DFT results

## Ba<sub>2</sub>Bi<sub>2</sub>O<sub>2</sub>Se<sub>3</sub> [C2/m]
HSE results
ρ<sub>calc</sub>: 6.583 g/cm³
mean NN distance: 2.477 Å
lattice parameter a: 14.06 Å
lattice parameter b: 4.191 Å
cell parameter along the c axis: 9.961 Å
β angle of the conventional unit cell: 124.3 °

## Zn3Ge5 [R-3m]
GGA-PBEsol results
lowest q = 0 optical phonon frequency ν<sub>opt</sub> (minus sign if imaginary): -49.17 cm⁻¹

## La<sub>2</sub>PdIrGa<sub>4</sub> [Amm2]
BEEF-vdW results
remark: doubtful: it relaxed to a cell whose proportions differ from the given one's by over 8%
electronic density of states near the Fermi level (within about 0.2 eV): 0.751 states/eV per atom

## RhZn2Ga [P4/mmm]
r²SCAN results
electronic density of states near the Fermi level (within about 0.2 eV): 0.365 states/eV per atom
average Fermi velocity: 8.298 10⁵ m/s
Drude ħω_p (rms average over x, y and z): 7.311 eV
Drude plasma frequency for light polarized in the basal plane: 7.414 eV
intraband plasma frequency ω<sub>p</sub> (E ∥ c): 7.100 eV
bulk resistivity × MFP, directional mean: 8.098 10⁻¹⁶ Ω m²

## Ca5TeSe4 [Immm], at 1 GPa
GGA-PBEsol results
remark: without LO-TO splitting
highest optical phonon frequency at Γ: 246 cm⁻¹

## Li<sub>2</sub>TiF<sub>6</sub> [P-31m]
DD-RSH-CAM results
calculated energy band gap: 11.0 eV

## Ruddlesden-Popper Ba<sub>2</sub>ZrO<sub>4</sub>
GGA-PBEsol results
calculated min. direct gap: 3.137 eV

## Ba2LaNbO6 [R-3], +0.8% biaxial strain in the (0001) plane
HISS+SOC results
calculated energy band gap: 5.3 eV